First-principles data

GePb₇ (No. 215) | PET-OMat-S (machine-learned potential) (remark: without LO-TO splitting) | maximum zone-center phonon frequency (no LO-TO splitting): 155 cm^-1
HfZrCN (No. 123) | LDA (VWN) | density of electronic states g(E) within roughly 0.2 eV on either side of the Fermi level: 0.237 states/eV per atom | mean Fermi velocity ⟨vF⟩: 8.429 10⁵ m/s
Sc₄Se₃Te₃ (No. 5) | PET-OMAD-S (machine-learned potential) | mean atomic volume: 25.3 Å³/atom
InCu₂AlO₄ (No. 12) | DFT (LDA) | CBM effective mass: 0.51 m₀
SnCdSSe (Pmc21), on the lattice of SnGeSSe | DFT (LDA) | density of electronic states g(E) within roughly 0.4 eV on either side of the Fermi level: 0.197 states/eV per atom
Ti₂ZrHfO₈ (No. 21) | DFT-PBE (remark: doubtful: it includes the strain energy of another functional's geometry) | ΔEf: -3.28 eV per atom
HfFe₂Si₂ (No. 57), biaxial ε∥ = -3%, (100) plane | DFT-PBE (remark: doubtful) | E(ε) − E(0): 33.04 meV/atom
Ga2NP (P3m1) | MACE-MPA-0 (machine-learned potential) | incompressibility: 67 GPa